- Na₂SrSnCl₆ (R3, no. 146), neutral missing chlorine atom (site 1 of 2), 30-atom supercell, elemental reference states: r²SCAN+rVV10 (remark: doubtful: it includes the strain energy of another functional's geometry) formation energy 3.98 eV
- La3Pt8Zn (Cm), neutral Pt vacancy (site 3 of 4), 36-atom cell, from the pure elements: PBEsol formation energy 2.40 eV
- AuCu₂Sn₃ (R3̄c, no. 167), neutral missing copper atom, 24-atom supercell, elemental reference states: SG4 (remark: doubtful: it includes the strain energy of another functional's geometry) formation energy 0.50 eV
- Ca₃Pt₇Al₂ (C2/m, no. 12), neutral missing calcium atom (20-fold site), 36-atom supercell, elemental reference states: PET-OMAD-S (machine-learned potential) formation energy 2.55 eV
- VFeRh14 (P4/mmm), neutral Rh vacancy (site 1 of 5), 32-atom cell, from the pure elements: PET-OMat-S (machine-learned potential) formation energy 1.65 eV
- Sn₂GeSi₅ (Cmm2, no. 35), neutral tin-on-germanium antisite, 32-atom supercell, elemental reference states: PBEsol formation energy 0.32 eV
- MgTaRuCo (F4̄3m, no. 216), neutral cobalt-on-magnesium antisite, 32-atom supercell, elemental reference states: r2SCAN (remark: doubtful: it includes the strain energy of another functional's geometry) formation energy 0.70 eV
- Ga7PAs2Sb4 (Imm2), neutral P-on-As antisite (site 1 of 2), 28-atom cell, from the pure elements: vdW-DF-C09 (remark: doubtful: it includes the strain energy of another functional's geometry) formation energy 0.00 eV
- Y₄Pd₃Cu (Pmm2, no. 25), neutral palladium-on-copper antisite, 32-atom supercell, elemental reference states: LDA (remark: doubtful: it includes the strain energy of another functional's geometry) formation energy -1.49 eV
- Nb₂Pt₉Au (P4/mmm, no. 123), neutral missing platinum atom (site 1 of 4), 24-atom supercell, elemental reference states: r²SCAN+SOC (remark: doubtful: it includes the strain energy of another functional's geometry) formation energy 1.09 eV
- CdZn₆Te₇ (R3m, no. 160), neutral missing tellurium atom (site 5 of 7), 42-atom supercell, elemental reference states: r2SCAN formation energy 3.34 eV
- Rb₂Mn₃Se₄ (Ibam, no. 72), neutral native rubidium interstitial, 36-atom supercell, elemental reference states: r2SCAN (remark: not the ground state) formation energy 1.29 eV
- Ti₃Cu₄Ge₂ (P31m, no. 157), neutral copper-on-titanium antisite, 27-atom supercell, elemental reference states: AM05 (remark: doubtful: it includes the strain energy of another functional's geometry) formation energy 1.92 eV
- AgS₂ (Cc, no. 9), neutral missing silver atom (site 2 of 2), S-rich environment, 36 atoms per supercell: LDA (remark: doubtful: it includes the strain energy of another functional's geometry) formation energy 0.91 eV
- Nb₂Cr₃Si (R3̄m, no. 166), neutral chromium-on-niobium antisite, 24-atom supercell, elemental reference states: LAK (remark: doubtful: it includes the strain energy of another functional's geometry) formation energy 1.36 eV
- Hf₄RhCu (P4/mmm, no. 123), neutral missing hafnium atom (next to 4 Cu and 9 Hf), 24-atom supercell, elemental reference states: r²SCAN+SOC (remark: doubtful: it includes the strain energy of another functional's geometry) formation energy 3.54 eV
- Mo₂S₂SeTe (R3m, no. 160), neutral tellurium-on-selenium antisite, 24-atom supercell, elemental reference states: rVV10 formation energy 0.68 eV
- MgSe2 (R-3m), neutral Mg-on-Se antisite, 24-atom cell, Se-rich: PET-OMAD-S (machine-learned potential) formation energy 3.60 eV
- In₃Al₅N₆P₂ (P3m1, no. 156), neutral native indium interstitial, 64-atom supercell, elemental reference states: r2SCAN formation energy 5.03 eV
- HgZn2SeTe2 (I-4m2), neutral Te vacancy, 30-atom cell, from the pure elements: PBEsol (remark: doubtful) formation energy 1.40 eV
- Ag₁₂In₃Sn (Fmmm, no. 69), neutral missing silver atom (next to 8 Ag and 4 In), 32-atom supercell, elemental reference states: r2SCAN formation energy 0.60 eV
- Ti₂TaSn (P4₂/mmc, no. 131), neutral missing titanium atom, 32-atom supercell, elemental reference states: r2SCAN formation energy 1.82 eV
- TaNb₄C₅ (R3̄m, no. 166), neutral missing niobium atom (site 1 of 2), 40-atom supercell, elemental reference states: PET-OMAD-S (machine-learned potential) formation energy 4.74 eV
- Zr₂Co₂Au (P4/mbm, no. 127), neutral missing zirconium atom, 30-atom supercell, elemental reference states: HSE06 (remark: doubtful: it includes the strain energy of another functional's geometry) formation energy -3.57 eV
- Ba₄BiTeO (P2₁/m, no. 11), neutral missing bismuth atom, 28-atom supercell, elemental reference states: r2SCAN formation energy 3.86 eV
- YAu₄Sn (P4/mmm, no. 123), neutral missing tin atom, 24-atom supercell, elemental reference states: r²SCAN+SOC formation energy 0.84 eV
- Zr₂V₃Ir (P6₃/mmc, no. 194), neutral missing zirconium atom, 36-atom supercell, elemental reference states: PBEsol formation energy 4.94 eV
- Sc₃NiAl₅ (P31m, no. 157), neutral argon interstitial defect, 27-atom supercell, elemental reference states: OFR2 (remark: doubtful: it includes the strain energy of another functional's geometry) formation energy 6.26 eV
- Ta₃CSe₃, neutral selenium-on-carbon antisite in a sheet, 28-atom supercell, elemental reference states: r²SCAN+D3(BJ) formation energy 2.73 eV
- HfMoSi4 (P4/mmm), neutral Si vacancy (14-fold site), 24-atom cell, from the pure elements: PET-OMat-S (machine-learned potential) (remark: doubtful: a label or description may not fit the structure that was computed) formation energy 2.16 eV
- Zr2CoNi9 (P4/mmm), neutral Ni vacancy (site 1 of 4), 48-atom cell, from the pure elements: r2SCAN formation energy 1.81 eV
- Hg₃ZnS₂Se₂ (Pmm2, no. 25), neutral missing zinc atom, 32-atom supercell, elemental reference states: PET-OMat-S (machine-learned potential) formation energy 2.71 eV